{"formula": "Ca3Ga3Ge2", "sg": "Cmcm", "xc": "r²SCAN", "nearest neighbours (Ga–Ga) [Å]": 2.37, "nearest neighbours (Ga–Ge) [Å]": 2.46, "nearest neighbours (Ca–Ga) [Å]": 3.04, "nearest neighbours (Ca–Ge) [Å]": 3.09}
{"formula": "CeY2NpO8", "sg": "Pmmm", "xc": "r²SCAN+U", "nearest neighbours (Np–O) [Å]": 2.14, "nearest neighbours (Ce–O) [Å]": 2.32, "nearest neighbours (Y–O) [Å]": 2.32}
{"formula": "Tl2Sr3Br8", "sg": "C2/m", "xc": "r²SCAN+rVV10", "nearest neighbours (Sr–Br) [Å]": 3.00, "nearest neighbours (Tl–Br) [Å]": 3.25}
{"formula": "C12H24Cl2N4NiO18Sr2", "sg": "P-1", "xc": "r²SCAN+U+rVV10", "nearest neighbours (Sr–O) [Å]": 2.58}
{"formula": "Fe3Pd2Pt", "sg": "Cmmm", "xc": "r²SCAN", "nearest neighbours (Fe–Pd) [Å]": 2.67, "nearest neighbours (Fe–Pt) [Å]": 2.67}
{"formula": "MgRuGa", "sg": "Amm2", "xc": "r²SCAN", "nearest neighbours (Ru–Ga) [Å]": 2.51, "nearest neighbours (Mg–Ga) [Å]": 2.69, "nearest neighbours (Mg–Ru) [Å]": 2.71}
{"formula": "Pd9Cu2Ag", "sg": "P4/mmm", "xc": "r²SCAN", "nearest neighbours (Pd–Cu) [Å]": 2.70, "nearest neighbours (Pd–Pd) [Å]": 2.70, "nearest neighbours (Pd–Ag) [Å]": 2.75}
{"formula": "ordered Mg2In2.5Al0.5", "sg": "P4/m", "xc": "r²SCAN", "nearest neighbours (In–Al) [Å]": 3.07, "nearest neighbours (Mg–In) [Å]": 3.08}